First-principles data

r²SCAN+D3(BJ) run on carbon tetrafluoride phase II, pressurized to 2 GPa (remark: doubtful) finished: hole mass (harmonic mean over directions) = 6.557 m_e
PBEsol run on dicesium hexachloroplutonate (P-3m1) (remark: doubtful) finished: electron effective mass = 3.28 m_e